DFT results

r2SCAN ΔSCF on r2SCAN+rVV10 geometries predicts that a surface Hf atom (bonded to 5 O and F, and to O of the adsorbate; 3.3 Å below the adsorbate-free surface's top heavy atom) beside reacted HCOOH (split into CHO2 (on Hf) and H (on O)) on amorphous HfO2 with 6.7 F atoms/nm² (surface coverage 0.84 nm⁻²) (remark: its lab check passed, but had no case like this; one small patch, and a learned potential made the glass; the surface is metastable, as it has a lower form; its calibration, in a metal, may not carry over; other products may be lower; less sure for a transition metal in a compound) has a Hf 4f7/2 BE (vs. E_vac of the adsorbate-free surface, one-point calibration to experiment) of 22.53 eV.

rev-vdW-DF2 gives an ordered monolayer of the silanetriol C12H28O3Si (O-H* + R-Si(OH)3 → O-Si(OH)2R* + H2O, R = dodecyl) on Si(111), with one OH on each top Si atom (coverage 3.13 molecules nm⁻², 2 per surface cell) (remark: the silanes aren't cross-linked) a number of gauche defects in the chains of 0 per cell, a ⟨N_bonds⟩ (molecule–surface) of 1 per molecule and a mean d(Si_mol–O_surf) of 1.67 angstrom.

r2SCAN ΔSCF on r2SCAN+rVV10 geometries gives a surface N atom (bonded to 3 Al, and to Hf of the adsorbate; 0.2 Å above the adsorbate-free surface's top heavy atom) beside adsorbed HfCp(NMe2)3 (with a ligand detached from its metal) on bare AlN(10-10) (coverage 0.59 per nm²) (remark: its lab check passed, but had no case like this; partly dissociated, with a bond stretched by over 18%; at best metastable, as a reacted form is lower) a N 1s chemical shift referenced to the substrate's own N 1s line of 0.12 eV, an initial-state N 1s chemical shift referenced to the substrate signal of 0.34 eV and a final-state (screening) contribution to the N 1s binding energy shift from the substrate line of -0.22 eV.

LAK ΔSCF on r2SCAN geometries gives a Hf atom (bonded to 7 O at 2.05 to 2.40 Å and 1 F at 2.69 Å; bonded to the added F; 3.2 Å into the monoclinic HfO2(010) from the electrode's outer plane) at interstitial F (0.6 Å outside the electrode's outer plane) in a stack of metal-insulator-metal stack of monoclinic (010) HfO2 with (001) TiN electrodes and an additional oxygen dose of 7.5 × 10¹⁴ atoms/cm² (remark: atoms' shifts narrowly missed their lab check; one small model of the interface; includes a wider rearrangement of the stack; atoms move off their sites; the shift's zero is unsure by a few tenths of an eV; the frozen core made Hf's shifts 21% too large in test molecules) a Hf 4f XPS chemical shift relative to the average binding energy 3–5.5 Å from the metal electrode in defect-free monoclinic HfO2(010) of -0.11 eV.

optB88-vdW//rev-vdW-DF2 predicts that SiH2I2* → SiH2I* + I* on Co/Si-terminated CoSi(100) with 1.3 iPr-amd per nm² (1.56 nm² cell, iPr-amd: N,N'-diisopropylacetamidinate) (remark: the same calculation in rev-vdW-DF2 missed its lab check on clean surfaces' barriers; the clean surface's cell may differ in width) has a transition-state energy relative to that on the clean surface, both referenced to the gas phase of 0.78 eV.

HSE06 ΔSCF on r2SCAN+rVV10 geometries gives a Cl atom (bonded to Zr; one of 3 alike) of intact adsorbed ZrCl4 on bare Ge(100), with buckled dimers (p(2×2)) (coverage 0.78 per nm²) (remark: not checked against measurements) a Cl 2p3/2 binding energy minus that of Cl bonded to Zr in gaseous ZrCl4 of -2.81 eV.

HSE06 on r2SCAN geometries gives an O atom (neighbours Ga at 1.83 Å (which has 4 O), Ga at 2.00 Å (4 O), In at 2.22 Å (6 O); 5.35 Å from the defect) at an O vacancy holding one H (charge 0; as H on metal; the missing O was bonded to 1 Ga and 3 Zn; nearest metals Zn at 1.5 Å, Ga at 2.0 Å, Zn at 2.5 Å, Ga at 3.1 Å and Zn at 3.1 Å) in a-In–Ga–Zn–O with cation ratio In:Ga:Zn = 1:3:6 (remark: not checked against measurements; a learned potential made the glass; this form is never the stable one in HSE06) a ¹⁷O isotropic hfcc of -38.3 MHz, a ¹⁷O hyperfine coupling A_xx (smallest-magnitude principal value) of -28.0 MHz, an intermediate-magnitude ¹⁷O A-tensor principal component of -28.1 MHz and a ¹⁷O hyperfine coupling A_zz (largest-magnitude principal value) of -58.9 MHz.

r2SCAN-D4/SMD//B3LYP-D4 predicts that Si-C oxidation in Si(OH)F2-CH2SiH3 (SiC or SiCO cluster model) by H2O2 with F⁻, aqueous (nonconcerted oxidation, 3 additional explicit H₂O, 1 M preformed etchant complex) (remark: this method missed its lab check) has a Gibbs energy change ΔG for forming the prereaction complex from the separated reactants at 25 °C of 4.5 kJ mol⁻¹, an activation free energy from the separated reactants to the first transition state (Si–F bond formation) at 25 °C of 20.8 kJ mol⁻¹, a Gibbs free energy of the first intermediate (adduct) relative to the separated reactants at 25 °C of -5.2 kJ mol⁻¹, a ΔG(isolated reactants → TS2) at 25 °C (Si-O formation and 3 H transfers in TS2) of 53.2 kJ mol⁻¹, a free energy of intermediate 2 (an adduct) with respect to the isolated reactants at 25 °C of 29.5 kJ mol⁻¹ and a Gibbs energy of the third transition state relative to the separated reactants (C-O forms, Si-C breaks, O-O breaks and H transfer, 25 °C) of 76.8 kJ/mol.